First-principles data

SrMg3Pd in P21/m by DFT-r2SCAN → mean Bader basin volume (Sr) 21.1 Å³, mean Bader basin volume (Mg) 19.4 Å³, mean Bader basin volume (Pd) 45.1 Å³
LiLa2ScS5 in Cmc21 by DFT-r2SCAN → mean Bader basin volume (Li) 3.3 Å³, mean Bader basin volume (La) 20.6 Å³, mean Bader basin volume (Sc) 10.3 Å³, mean Bader basin volume (S) 27.8 Å³